Q: What does HSEsol give for the (100) face of tetragonal FPrS (P4/nmm) (t$_{film}$ = 5.8 Å)?
A: The theoretical bandgap is 2.60 eV.
Experiment gives bulk FPrS (tetragonal, PbFCl type, P4/nmm) an optical gap of 2.6 eV (diffuse reflectance).

Q: What does LDA give for the (100) face of tetragonal Cu$_{2}$LaP$_{2}$ (P4/nmm) (t$_{film}$ = 8.4 Å)?
A: The theoretical bandgap is 0.00 eV.

Task: estimate the AM05 result for the (101) face of tetragonal Mn$_{5}$Nb$_{4}$V (P4/mmm) (t$_{film}$ = 8.8 Å).
Answer: theoretical bandgap 0.00 eV

Task: estimate the HSE06 result for the (001) face of monoclinic AuSn$_{2}$ (C2/c) (t$_{film}$ = 8.6 Å).
Answer: theoretical bandgap 0.00 eV
Experiment gives bulk AuSn2 (Pbca) a band gap of 0 eV (a metal, no gap).